Compound  Symmetry  System  Functional  Remark  Result
copper  Fm-3m, no. 225  W_Cu + N_i defect complex, 108-atom host supercell  PBEsol on rescaled r²SCAN geometries  not checked against measurements  binding energy E_b in the most energetically favorable arrangement identified (positive values indicate attraction) 1.316 eV
one Re atom on free-standing monolayer 1H-MoS2 with O in place of one S of the upper face  -  -  HSE06+rVV10 on r²SCAN+rVV10 geometries  the same calculation in r2SCAN+rVV10 missed its lab check; a second code binds it more weakly  E_b at the lowest-energy site, relative to the free atom (positive = bound) 3.25 eV; E_TS (through-sheet penetration, free atom = 0) -0.49 eV
Sr single atom on pristine 2D hexagonal bilayer SiO2, free-standing  -  -  r²SCAN+rVV10  this method missed its lab check  E_b at the lowest-energy site, relative to the free atom (positive = bound) 0.46 eV; E_TS (through-sheet penetration, free atom = 0) 1.21 eV; lowest-energy-site energy with respect to bulk strontium 1.51 eV; ΔE_TS for passing through the sheet (ref. bulk Sr) 3.19 eV
one Sb atom on defect-free freestanding single-layer 1T-PtS2  -  -  rev-vdW-DF2 on r²SCAN+rVV10 geometries  the same calculation in r2SCAN+rVV10 missed its lab check; may not be converged  E_b at the lowest-energy site, relative to the free atom (positive = bound) 1.13 eV; E_TS (through-sheet penetration, free atom = 0) 1.74 eV
Au on free-standing pristine 1L 1H-WSe2 under +4% biaxial strain (tensile)  -  -  rev-vdW-DF2 on r²SCAN+rVV10 geometries  the same calculation in r2SCAN+rVV10 missed its lab check  E_b at the lowest-energy site, relative to the free atom (positive = bound) 0.88 eV; E_TS (through-sheet penetration, free atom = 0) 1.39 eV
Ga/1T-ZrS2 monolayer with one upper-face S monovacancy (one Ga atom, no substrate)  -  -  rev-vdW-DF2 on r²SCAN+rVV10 geometries  the same calculation in r2SCAN+rVV10 missed its lab check; a site away from the opening is lower  E_b at the lowest-energy site, relative to the free atom (positive = bound) 2.33 eV; lowest-energy-site energy with respect to an adatom on the pristine monolayer 0.19 eV
Rh single atom + V_S(top) in free-standing GaS monolayer  -  -  rev-vdW-DF2 on r²SCAN+rVV10 geometries  the same calculation in r2SCAN+rVV10 missed its lab check  E_b at the lowest-energy site, relative to the free atom (positive = bound) 6.49 eV; E_TS (through-sheet penetration, free atom = 0) -2.80 eV; lowest-energy-site energy with respect to an adatom on the pristine monolayer -3.76 eV; ΔE_TS for passing through the sheet (ref. adatom on pristine sheet) -0.08 eV
single Mn atom on suspended graphene with a hexavacancy (one C6 ring missing) whose 6 rim atoms are each saturated with one H  -  -  HSE06+rVV10 on r²SCAN+rVV10 geometries  the same calculation in r2SCAN+rVV10 missed its lab check  E_b at the lowest-energy site, relative to the free atom (positive = bound) 0.38 eV; E_TS (through-sheet penetration, free atom = 0) 1.63 eV; lowest-energy-site energy with respect to an adatom on the pristine monolayer -0.34 eV; ΔE_TS for passing through the sheet (ref. adatom on pristine sheet) 1.66 eV